We ran harmonic transition-state theory on optB88-vdW//rev-vdW-DF2 on C2H2(ads) → 2 CH(ads) on CoSi2(111) with Si termination (remark: the same calculation in rev-vdW-DF2 missed its lab check on barriers; the saddle has no imaginary mode on a rigid slab) and found that its log10 of the rate constant of the forward reaction in s⁻¹ at 200 °C is -7.4, its log10 of the rate constant of the forward reaction in s⁻¹ at 300 °C is -3.8, its log10 of the rate constant of the forward reaction in s⁻¹ at 400 °C is -1.2, its log₁₀(k_−1/s⁻¹), reverse step, per site with θ = 1 for each reacting adsorbate, T = 300 °C is 12.3 and its log10 of the reaction probability per gas-surface collision at 300 °C is -0.8. We ran harmonic transition-state theory on optB88-vdW//rev-vdW-DF2 on W(CH3)(ads) → W(CH2)(ads) + H(ads) on the W(110) surface (remark: the same calculation in rev-vdW-DF2 missed its lab check on barriers) and found that its log10 of the rate constant of the forward reaction in s⁻¹ at 200 °C is 7.5, its log10 of the rate constant of the forward reaction in s⁻¹ at 300 °C is 8.2, its log10 of the rate constant of the forward reaction in s⁻¹ at 400 °C is 8.6 and its log₁₀(k_−1/s⁻¹), reverse step, per site with θ = 1 for each reacting adsorbate, T = 300 °C is 6.5. We ran harmonic transition-state theory on r2SCAN+rVV10//rev-vdW-DF2 on SiH2I* -> SiH2* + I* on PtSi(011) with Si termination, in the b < a < c setting (remark: the same calculation in rev-vdW-DF2 missed its lab check on barriers) and found that its log10 of the rate constant of the forward reaction in s⁻¹ at 200 °C is 9.3, its log10 of the rate constant of the forward reaction in s⁻¹ at 300 °C is 9.9, its log10 of the rate constant of the forward reaction in s⁻¹ at 400 °C is 10.3 and its log₁₀(k_−1/s⁻¹), reverse step, per site with θ = 1 for each reacting adsorbate, T = 300 °C is 6.2. We ran harmonic transition-state theory on optB88-vdW//rev-vdW-DF2 on C–N bond scission of adsorbed CN to C* and N* on Ru(10-11) (remark: the same calculation in rev-vdW-DF2 missed its lab check on barriers) and found that its log10 of the rate constant of the forward reaction in s⁻¹ at 200 °C is -0.3, its log10 of the rate constant of the forward reaction in s⁻¹ at 300 °C is 2.0, its log10 of the rate constant of the forward reaction in s⁻¹ at 400 °C is 3.7 and its log₁₀(k_−1/s⁻¹), reverse step, per site with θ = 1 for each reacting adsorbate, T = 300 °C is -5.3. We ran harmonic transition-state theory on r2SCAN+rVV10//rev-vdW-DF2 on MoO(NH)(OH)* → MoO(H2O)N* on the Mo/N-terminated β-Mo2N(001) surface (remark: the same calculation in rev-vdW-DF2 missed its lab check on barriers) and found that its log10 of the rate constant of the forward reaction in s⁻¹ at 200 °C is -3.1, its log10 of the rate constant of the forward reaction in s⁻¹ at 300 °C is -0.2, its log10 of the rate constant of the forward reaction in s⁻¹ at 400 °C is 1.8 and its 300 °C reverse rate constant, log10(k/s⁻¹) is 8.5. When the reaction AlHI2* → AlHI* + I* on Cu(111) is calculated with harmonic transition-state theory on optB88-vdW//rev-vdW-DF2 (remark: the same calculation in rev-vdW-DF2 missed its lab check on barriers), the log10 of the rate constant of the forward reaction in s⁻¹ at 200 °C is 11.8, the log10 of the rate constant of the forward reaction in s⁻¹ at 300 °C is 11.9, the log10 of the rate constant of the forward reaction in s⁻¹ at 400 °C is 12.0 and the log10 of the reaction probability per gas-surface collision at 300 °C is 0.0. We ran harmonic transition-state theory on RPBE//rev-vdW-DF2 on the reaction H2* → 2 H* on Ir(111) precovered with 9.7 O per nm² (1.03 nm² cell) (remark: the barrier may be too high, as the path starts above the reactants' lowest state; a stray imaginary mode, so a lower structure may lie near; the layer rearranges into a higher form than its reference, and a lower one may exist; the search may have missed a lower arrangement of the layer; DFT didn't follow the whole path) and found that its log10 of the rate constant of the forward reaction in s⁻¹ at 200 °C is 6.1, its log10 of the rate constant of the forward reaction in s⁻¹ at 300 °C is 7.1, its log10 of the rate constant of the forward reaction in s⁻¹ at 400 °C is 7.9 and its log10 of the reactive sticking probability at 300 °C, assuming no blocking by the layer is -5.3. We ran harmonic transition-state theory on r2SCAN+rVV10//rev-vdW-DF2 on the reaction Mo((CH3)3CN)2(N(CH3)2)2* → Mo((CH3)3CN)(N(CH3)2)2* + (CH3)3CN* on Mo(110) precovered with 4.6 H per nm² (1.75 nm² cell) (remark: the same calculation in rev-vdW-DF2 missed its lab check on clean surfaces' barriers; may be too fast, as any rise to the separated fragments isn't counted) and found that its log10 of the rate constant of the forward reaction in s⁻¹ at 200 °C is 8.1, its log10 of the rate constant of the forward reaction in s⁻¹ at 300 °C is 9.0, its log10 of the rate constant of the forward reaction in s⁻¹ at 400 °C is 9.7 and its log10 of the reactive sticking probability at 300 °C, assuming no blocking by the layer is 0.0. When SiBrCl3(ads) → SiBrCl2(ads) + Cl(ads) on Si-terminated Mo3Si(110) is calculated with harmonic transition-state theory on rev-vdW-DF2 (remark: this method missed its lab check on barriers; an adsorbed state has a lower form, perhaps behind a barrier; DFT didn't follow the whole path), the log10 of the rate constant of the forward reaction in s⁻¹ at 200 °C is 10.6, the log10 of the rate constant of the forward reaction in s⁻¹ at 300 °C is 10.9 and the log10 of the rate constant of the forward reaction in s⁻¹ at 400 °C is 11.1. When breakdown of Al(CH3)Cl2 already adsorbed on Al-terminated θ-CuAl2(001) into co-products AlCl2* and CH3* is calculated with harmonic transition-state theory on optB88-vdW//rev-vdW-DF2 (remark: the same calculation in rev-vdW-DF2 missed its lab check on barriers), the log10 of the rate constant of the forward reaction in s⁻¹ at 200 °C is 4.0, the log10 of the rate constant of the forward reaction in s⁻¹ at 300 °C is 5.4, the log10 of the rate constant of the forward reaction in s⁻¹ at 400 °C is 6.4, the log₁₀(k_−1/s⁻¹), reverse step, per site with θ = 1 for each reacting adsorbate, T = 300 °C is 6.4 and the log10 of the reaction probability per gas-surface collision at 300 °C is 0.0. We ran harmonic transition-state theory on RPBE//rev-vdW-DF2 on SiCl2_ad → SiCl_ad + Cl_ad on TiSi2(021) (C49 phase, Si termination, axes b > c > a) and found that its log10 of the rate constant of the forward reaction in s⁻¹ at 200 °C is 5.4, its log10 of the rate constant of the forward reaction in s⁻¹ at 300 °C is 6.6, its log10 of the rate constant of the forward reaction in s⁻¹ at 400 °C is 7.5, its log₁₀(k_−1/s⁻¹), reverse step, per site with θ = 1 for each reacting adsorbate, T = 300 °C is 1.9 and its log10 of the reaction probability per gas-surface collision at 300 °C is 0.0. When the reaction AlCpCl* → AlCl* + (Cp)* on Al-terminated γ-TiAl(110) is calculated with harmonic transition-state theory on r2SCAN+rVV10//rev-vdW-DF2 (remark: the same calculation in rev-vdW-DF2 missed its lab check on barriers; the saddle has no imaginary mode on a rigid slab; the slab's lower magnetic state isn't used), the log10 of the rate constant of the forward reaction in s⁻¹ at 200 °C is 8.1, the log10 of the rate constant of the forward reaction in s⁻¹ at 300 °C is 8.9, the log10 of the rate constant of the forward reaction in s⁻¹ at 400 °C is 9.5 and the log₁₀(k_−1/s⁻¹), reverse step, per site with θ = 1 for each reacting adsorbate, T = 300 °C is 10.6. We ran harmonic transition-state theory on optB88-vdW//rev-vdW-DF2 on the reaction Al(N(CH3)2)(CH3)2* → Al(N(CH3)2)(CH3)* + CH3* on Al/Sc-terminated Al3Sc(111) (remark: the same calculation in rev-vdW-DF2 missed its lab check on barriers) and found that its log10 of the rate constant of the forward reaction in s⁻¹ at 200 °C is 7.1, its log10 of the rate constant of the forward reaction in s⁻¹ at 300 °C is 8.1, its log10 of the rate constant of the forward reaction in s⁻¹ at 400 °C is 8.9, its log₁₀(k_−1/s⁻¹), reverse step, per site with θ = 1 for each reacting adsorbate, T = 300 °C is 6.6 and its log10 of the reaction probability per gas-surface collision at 300 °C is 0.0. We ran harmonic transition-state theory on RPBE//rev-vdW-DF2 on SiH* → H* + Si* on CO-precovered Rh(111) (7.9 CO/nm²) (1.01 nm² cell) (remark: the barrier may be too high, as the path starts above the reactants' lowest state) and found that its log10 of the rate constant of the forward reaction in s⁻¹ at 200 °C is 6.6, its log10 of the rate constant of the forward reaction in s⁻¹ at 300 °C is 7.8, its log10 of the rate constant of the forward reaction in s⁻¹ at 400 °C is 8.6 and its log₁₀(k_−1/s⁻¹), reverse step, per site with θ = 1 for each reacting adsorbate, T = 300 °C is 9.7. When the reaction SiCl2N(CH3)2* → SiClN(CH3)2* + Cl* on Co/Si-terminated CoSi(100) is calculated with harmonic transition-state theory on rev-vdW-DF2 (remark: this method missed its lab check on barriers), the log10 of the rate constant of the forward reaction in s⁻¹ at 200 °C is 6.5, the log10 of the rate constant of the forward reaction in s⁻¹ at 300 °C is 7.7, the log10 of the rate constant of the forward reaction in s⁻¹ at 400 °C is 8.4 and the log₁₀(k_−1/s⁻¹), reverse step, per site with θ = 1 for each reacting adsorbate, T = 300 °C is 9.4. When CO2(a) → CO(a) + O(a) on the Si-terminated (112) face of the tetragonal polymorph of MoSi2 is calculated with harmonic transition-state theory on rev-vdW-DF2 (remark: this method missed its lab check on barriers), the log10 of the rate constant of the forward reaction in s⁻¹ at 200 °C is 6.7, the log10 of the rate constant of the forward reaction in s⁻¹ at 300 °C is 8.0, the log10 of the rate constant of the forward reaction in s⁻¹ at 400 °C is 8.9, the log₁₀(k_−1/s⁻¹), reverse step, per site with θ = 1 for each reacting adsorbate, T = 300 °C is 6.7 and the log10 of the reaction probability per gas-surface collision at 300 °C is -1.4. When the dissociative step AlCl → Al + Cl with all species adsorbed on Al/Ni-terminated NiAl(110) is calculated with harmonic transition-state theory on RPBE//rev-vdW-DF2 (remark: the saddle has no imaginary mode on a rigid slab), the log10 of the rate constant of the forward reaction in s⁻¹ at 200 °C is -3.2, the log10 of the rate constant of the forward reaction in s⁻¹ at 300 °C is -0.5, the log10 of the rate constant of the forward reaction in s⁻¹ at 400 °C is 1.4, the log₁₀(k_−1/s⁻¹), reverse step, per site with θ = 1 for each reacting adsorbate, T = 300 °C is 12.1 and the log10 of the reaction probability per gas-surface collision at 300 °C is -0.1. When the fragmentation of adsorbed SiHN(CH3)2 into N(CH3)2 and SiH adspecies on Si-terminated NiSi2(111) is calculated with harmonic transition-state theory on optB88-vdW//rev-vdW-DF2 (remark: the same calculation in rev-vdW-DF2 missed its lab check on barriers), the log10 of the rate constant of the forward reaction in s⁻¹ at 200 °C is 9.4, the log10 of the rate constant of the forward reaction in s⁻¹ at 300 °C is 10.1, the log10 of the rate constant of the forward reaction in s⁻¹ at 400 °C is 10.6 and the log₁₀(k_−1/s⁻¹), reverse step, per site with θ = 1 for each reacting adsorbate, T = 300 °C is 8.3. We ran harmonic transition-state theory on rev-vdW-DF2 on SiH2Cl(ads) → SiH2(ads) + Cl(ads) on Si-terminated Mo5Si3(110) (remark: this method missed its lab check on barriers) and found that its log10 of the rate constant of the forward reaction in s⁻¹ at 200 °C is 3.5, its log10 of the rate constant of the forward reaction in s⁻¹ at 300 °C is 5.2, its log10 of the rate constant of the forward reaction in s⁻¹ at 400 °C is 6.4 and its log₁₀(k_−1/s⁻¹), reverse step, per site with θ = 1 for each reacting adsorbate, T = 300 °C is 3.8. When bond scission in SiH2Br* yielding SiH2* + Br* on Si-terminated TiSi(210) (axes chosen so that b < c < a) is calculated with harmonic transition-state theory on optB88-vdW//rev-vdW-DF2 (remark: the same calculation in rev-vdW-DF2 missed its lab check on barriers), the log10 of the rate constant of the forward reaction in s⁻¹ at 200 °C is 12.3, the log10 of the rate constant of the forward reaction in s⁻¹ at 300 °C is 12.3, the log10 of the rate constant of the forward reaction in s⁻¹ at 400 °C is 12.4 and the log₁₀(k_−1/s⁻¹), reverse step, per site with θ = 1 for each reacting adsorbate, T = 300 °C is 11.0. We ran harmonic transition-state theory on RPBE//rev-vdW-DF2 on SiCl3(ads) → SiCl2(ads) + Cl(ads) on Si-terminated TaSi2(10-12) and found that its log10 of the rate constant of the forward reaction in s⁻¹ at 200 °C is 8.4, its log10 of the rate constant of the forward reaction in s⁻¹ at 300 °C is 9.1, its log10 of the rate constant of the forward reaction in s⁻¹ at 400 °C is 9.7 and its log₁₀(k_−1/s⁻¹), reverse step, per site with θ = 1 for each reacting adsorbate, T = 300 °C is 7.6. When the fragmentation of adsorbed CH3NH2 into CH3 and NH2 adspecies on Si-terminated NbSi2(10-12) is calculated with harmonic transition-state theory on rev-vdW-DF2 (remark: this method missed its lab check on barriers; the surface itself rearranges), the log10 of the rate constant of the forward reaction in s⁻¹ at 200 °C is -1.8, the log10 of the rate constant of the forward reaction in s⁻¹ at 300 °C is 1.0 and the log10 of the rate constant of the forward reaction in s⁻¹ at 400 °C is 3.1. When the reaction CHNH2* → NH2* + CH* on Ru/Si-terminated CsCl-type RuSi(110) is calculated with harmonic transition-state theory on optB88-vdW//rev-vdW-DF2 (remark: the same calculation in rev-vdW-DF2 missed its lab check on barriers), the log10 of the rate constant of the forward reaction in s⁻¹ at 200 °C is -0.8, the log10 of the rate constant of the forward reaction in s⁻¹ at 300 °C is 1.5, the log10 of the rate constant of the forward reaction in s⁻¹ at 400 °C is 3.1 and the log₁₀(k_−1/s⁻¹), reverse step, per site with θ = 1 for each reacting adsorbate, T = 300 °C is 2.1. We ran harmonic transition-state theory on r2SCAN+rVV10//rev-vdW-DF2 on the reaction CH3CH2C(O)CHCHCHCH* + O* → CH3CHC(O)CHCHCHCH* + OH* on Ni(111) (remark: the same calculation in rev-vdW-DF2 missed its lab check on barriers; the barrier may be too low, as DFT didn't follow the whole path) and found that its log10(k_f/s⁻¹) at 200 °C, per site at unit coverages is 6.7, its log10(k_f/s⁻¹) at 300 °C, per site at unit coverages is 7.8 and its log10(k_f/s⁻¹) at 400 °C, per site at unit coverages is 8.5.